Computed values

Compound	Symmetry	Theory	Result	lab value
CsBrCl$_{4}$	No. 12	r2SCAN meta-GGA	density 2.92 g/cm³; energy above competing phases 4 meV/atom; cohesive energy 2.08 eV/atom	-
Nb2Ni7Ga5	P-3m1	r2SCAN meta-GGA	density 8.78 g/cm³; energy above competing phases 23 meV/atom; cohesive energy 4.64 eV/atom; states at Fermi level 0.64 per eV per atom	-
Sn$_{2}$OClF	No. 67	r2SCAN+rVV10	density 5.38 g/cm³; cohesive energy 4.06 eV/atom	-
rock-salt TbAs	-	r2SCAN+rVV10	density 7.91 g/cm³; energy above competing phases -293 meV/atom; states at Fermi level 0.09 per eV per atom	-
LiNiSb2	P-3m1	r2SCAN meta-GGA	density 6.40 g/cm³; energy above competing phases 6 meV/atom; cohesive energy 3.21 eV/atom; states at Fermi level 0.25 per eV per atom	-
Hg$_{2}$Sb$_{3}$Br	No. 15	r2SCAN+rVV10	density 7.48 g/cm³; energy above competing phases 2 meV/atom; cohesive energy 2.06 eV/atom	-
ordered Sr$_{0.5}$Ca$_{0.5}$Tl$_{7}$	No. 123	r2SCAN meta-GGA	density 10.47 g/cm³; energy above competing phases 23 meV/atom; cohesive energy 2.20 eV/atom; states at Fermi level 0.54 per eV per atom	-
Hg$_{3}$Te$_{2}$Br$_{2}$	No. 199	r2SCAN+rVV10	density 7.69 g/cm³; energy above competing phases -57 meV/atom; cohesive energy 1.87 eV/atom	density 7.59 g/cm³ (cubic, calculated from X-ray cell)
Zr2VO5(PO4)	Aem2	DFT (PBEsol)	density 3.75 g/cm³	-
InSnF3	R3m	r2SCAN meta-GGA	density 4.04 g/cm³; energy above competing phases 110 meV/atom; cohesive energy 3.79 eV/atom	-
AuScGe	No. 186	r2SCAN meta-GGA	density 9.33 g/cm³; energy above competing phases -51 meV/atom; cohesive energy 4.56 eV/atom; states at Fermi level 0.14 per eV per atom	-
Sn$_{2}$NiAc	No. 63	r2SCAN meta-GGA	density 8.72 g/cm³; cohesive energy 4.34 eV/atom; states at Fermi level 0.452 per eV per atom	-
Ru$_{2}$NiRe	No. 63	r2SCAN meta-GGA	density 14.27 g/cm³; energy above competing phases 69 meV/atom; cohesive energy 6.20 eV/atom; states at Fermi level 0.92 per eV per atom	-
Ni$_{2}$TlS$_{2}$	No. 139	r2SCAN meta-GGA	density 6.99 g/cm³; energy above competing phases 58 meV/atom; cohesive energy 3.85 eV/atom; states at Fermi level 0.75 per eV per atom	-
BaAcTe2F3	P4mm	r2SCAN+rVV10	density 6.51 g/cm³; energy above competing phases 222 meV/atom; cohesive energy 5.00 eV/atom; states at Fermi level 0.13 per eV per atom	-
tetragonal LiNH$_{2}$	-	r2SCAN+rVV10	density 1.24 g/cm³; energy above competing phases -80 meV/atom; cohesive energy 3.36 eV/atom	density 1.178 g/cm³ (290.65 K)